First-principles data

At the DD-r2SCAN level, As on B's site in cubic BAs [F-43m] (net spin 1 μB at charge +1 and 0 μB at charge 0) (remark: such values missed their lab check) shows a vertical emission energy if radiative (electron capture at charge +1) of 0.54 eV, a vertical photoionization energy (electron release from charge 0) of 0.65 eV, a vertical emission energy if radiative (hole capture at charge 0) of 1.23 eV and a vertical photoionization energy (hole release from charge +1) of 1.34 eV.

According to DD-PBE0 on HSE06 geometries, F_O in zirconium silicate [I4_1/amd] (charge 0, spin 1/2, about Cs symmetry, nucleus: Si with 4 O at 1.62 to 1.63 Å, 3.54 Å from the atom with the most spin) (remark: this charge is never the stable one; the isotropic part lacks core polarization) has an isotropic ²⁹Si hyperfine coupling a of -10.6 MHz and an axial ²⁹Si hyperfine coupling b (A∥ = a + 2b) of -0.71 MHz.

At the LC-ωPBE-D3(BJ)/SMD//B3LYP-D4 level, Si–Ge bond cleavage in SiH2(GeH3)-GeH3 (a cluster model of SiGe) by F⁻ in aqueous solution (no added explicit water, 1 mol L⁻¹ etchant, associative reaction path) (remark: this method missed its lab check; with so few waters the separated reactants lie too high, so the etchant seems too reactive) shows a Gibbs energy of the reactant complex relative to the separated reactants (25 °C) of 17.4 kJ/mol, a Gibbs energy of the intermediate relative to the separated reactants (adduct, 25 °C) of -17.1 kJ/mol and a Gibbs energy of the product complex relative to the separated reactants (25 °C) of 15.6 kJ/mol.

At the r2SCAN level, Ni_Ti at the coincidence-site interface between C54 TiSi2(001) and 3C-SiC(111) terminated by Si (substituting on the most compressed Ti site, one solute atom per 0.59 nm², matched at 3:7 surface cells, rotated by 10.7°, SiC strained by 1.6% and 1%, with a the shortest axis and c the longest) (remark: not checked against measurements; an idealized interface, with no sites tried inside the SiC) shows a segregation energy from a substitutional site in bulk TiSi2 (negative if bound) of -0.44 eV.

According to r2SCAN ΔSCF, amorphous In-Ga-Zn oxide (In:Ga:Zn = 4:1:1) (defect-free) (remark: such values missed their lab check; a learned potential made the glass) has a change in the mean binding-energy difference O 1s less In 3d (relative to crystalline In2O3, highest of 7 quenched samples) of 0.13 eV, a scatter (1σ) of the change in the mean binding-energy difference O 1s less In 3d (over 7 quenched samples) of 0.07 eV, a change in the mean binding-energy difference O 1s less Zn 2p (relative to crystalline ZnO, mean over 7 quenched samples) of -0.53 eV, a change in the mean binding-energy difference O 1s less Zn 2p (relative to crystalline ZnO, lowest of 7 quenched samples) of -0.69 eV, a change in the mean binding-energy difference O 1s less Zn 2p (relative to crystalline ZnO, highest of 7 quenched samples) of -0.47 eV and a scatter (1σ) of the change in the mean binding-energy difference O 1s less Zn 2p (over 7 quenched samples) of 0.08 eV.

At the ωB97M-V//ωB97X-D3(BJ) level, the gas-phase ligand exchange Ti(CH3)2Cp2 + AlCl3 → Ti(CH3)2CpCl + AlCpCl2 shows a Eckart tunneling factor at the highest transition state (100 °C) of 1, a Eckart tunneling factor at the highest transition state (200 °C) of 1, a Eckart tunneling factor at the highest transition state (300 °C) of 1 and a Eckart tunneling factor at the highest transition state (400 °C) of 1.

According to PBEsol ΔSCF on r2SCAN geometries, Na on Cd's site next to a vacancy of Cd in zinc-blende CdTe [F-43m] (charge -1, atom: Te with 1 Te at 2.79 Å, 2 Cd at 2.91 Å and 1 Na at 3.08 Å, 2.4 Å from the defect) (remark: such values missed their lab check, which had only other elements; less sure, as charge may have moved towards the hole) has a core-level Te 3d binding-energy shift (relative to the perfect crystal) of 0.23 eV.

At the r2SCAN ΔSCF level, Ge_Zn in zinc blende ZnS [F-43m] (charge +2, atom: Zn with 4 S at 2.30 to 2.46 Å, 3.9 Å from the defect) (remark: such values missed their lab check, which had only other elements) shows a core-level Zn 2p binding-energy shift (relative to the perfect crystal) of 0.88 eV, an initial-state part of the Zn 2p shift (relative to the perfect crystal) of 0.89 eV and a final-state (screening) part of the Zn 2p shift (relative to the perfect crystal) of -0.01 eV.